First-principles data

PET-OMat-S (machine-learned potential) gives tetragonal ScNi2Ge3 (No. 139) an elastic stiffness constant C44 of 44.99 GPa, a ν_VRH of 0.324, an aggregate compressional wave velocity VP of 5.122 km/s, a transverse wave speed cT in a polycrystalline solid of 2.614 km/s and a Debye temperature from elastic constants of 347.2 K.
r2SCAN predicts that Hf substituting for Zr in Heusler ZrNi2In (Fm-3m) (1 in 8) has an electronic DOS in a window of about ±0.4 eV centered on the Fermi energy of 0.697 states/eV per atom.
HSE12 gives tetragonal MgIrGe (No. 129) a calculated energy gap of 0.00 eV.
r2SCAN+D3(BJ) predicts that the (11-20) surface of BaAuO2 (P63/mmc) (10.5 Å film) has a surface energy σ of 0.53 J/m^2.
r2SCAN+D3(BJ)-ATM gives a (10-11)-oriented surface of rhombohedral Sc6TeO12 (No. 148) (11.8 Å thick) a calculated energy gap of 3.52 eV.
PBE0 gives the v_In⁰ defect in trigonal ordered In0.5Ga0.5P (No. 156) (36-atom supercell) (remark: doubtful) a calculated largest eigenvalue gap in the neighborhood of the Fermi level of 0.833 eV and a total magnetization of the cell of 1 μB. In experiments on undoped In0.5Ga0.5P (alloy, F-43m), the band gap is 1.9 eV (298 K, direct, random alloy (disordered Ga/In)).
PBEsol gives a neutral Cd vacancy in CdHg2STe2 (C2) (24-atom cell, from the pure elements) an E_f of 1.98 eV.
optB88-vdW gives cubic ZrAuZn2 (No. 225) an electronic DOS in a window of about ±0.2 eV centered on the Fermi energy of 0.508 states/eV per atom and a mean magnitude of the group velocity on the Fermi surface of 4.411 10⁵ m/s.
PBEsol gives a (001)-oriented surface of cubic Al (No. 225) (8.0 Å thick) an electronic DOS in a window of about ±0.2 eV centered on the Fermi energy of 0.430 states/eV per atom.
r2SCAN predicts that the (100) surface of CaRuRhAs2 (I-4m2) (4.1 Å film) has an avg. NN distance rNN of 2.506 angstrom, a film thickness (nucleus to nucleus) of 3.560 angstrom and a minimum atomic pair distance r_min of 2.351 angstrom.
MS-PBEl predicts that trigonal BaMgAg2In2 (No. 164) (remark: doubtful: it includes the strain energy of another functional's geometry) has a formation energy from the elements of -0.35 eV per atom.
PBEsol+D3(BJ) gives trigonal Ba3As2S8 (No. 164) a calculated energy gap of 0.41 eV.